DFT results

With harmonic transition-state theory on r2SCAN+rVV10//rev-vdW-DF2, we obtain for the reaction Al(CH3)* → Al* + CH3* on Ru(0001) (remark: the same calculation in rev-vdW-DF2 missed its lab check on barriers) a log10 of the forward rate constant in s⁻¹ (200 °C) of 3.6, a log10 of the forward rate constant in s⁻¹ (300 °C) of 5.0, a log10 of the forward rate constant in s⁻¹ (400 °C) of 5.9 and a log10 of the backward rate constant in s⁻¹ (300 °C, per site at unit coverages) of 7.5.
With HSE06 on r2SCAN geometries, we obtain for an O atom (neighbours Ga at 1.81 Å (which has 4 O), Zn at 1.99 Å (3 O), In at 2.11 Å (5 O); 3.18 Å from the defect) at an O vacancy holding one H (charge 0; as H on metal; the missing O was bonded to 1 Ga and 2 Zn; nearest metals Ga at 1.7 Å, Zn at 1.8 Å, Zn at 1.8 Å, In at 3.1 Å and Zn at 3.5 Å) in a-InGaZnO4 (low density, 5.24 g/cc) (remark: not checked against measurements; a learned potential made the glass; it may ionize in a larger cell; this form is never the stable one in HSE06) an isotropic ¹⁷O hyperfine coupling of -59.9 MHz, a principal ¹⁷O hyperfine value (smallest in size) of -51.7 MHz, a principal ¹⁷O hyperfine value (middle in size) of -51.8 MHz and a principal ¹⁷O hyperfine value (largest in size) of -76.1 MHz.